First-principles data

When ordered Mg0.25Cd0.25Zn0.5O(100) [I-4m2] (6.6 Å film) is calculated with HSE, the conduction band minimum below the vacuum level is 3.24 eV.

When the (11-20) surface of TlCrVI6 [P312] (3.5 Å film) is calculated with LDA (remark: doubtful: a label or description may not fit the structure that was computed), the conduction band minimum below the vacuum level is 4.70 eV.

We ran HSE on KTlAu2Te2(11-20) [P-3m1] (9.3 Å film) and found that its conduction band minimum below the vacuum level is 2.72 eV.

When B4P3As(11-20) [P3m1] (4.8 Å film) is calculated with HSE, the conduction band minimum below the vacuum level is 5.33 eV.

When Sc2Zr2O7(010) [C2/m] (4.4 Å film) is calculated with optB88-vdW, the conduction band minimum below the vacuum level is 2.72 eV.

We ran HISS on the (010) surface of Zn3SSe2 [Cc] (17.6 Å film) and found that its conduction band minimum below the vacuum level is 3.45 eV.

When GaAl2P3(110) [Cmc21] (7.6 Å film) is calculated with HSE, the conduction band minimum below the vacuum level is 3.59 eV.

When the (010) surface of MgHg2Te3 [Imm2] (20.6 Å film) is calculated with PBEsol+D3(BJ), the conduction band minimum below the vacuum level is 4.63 eV.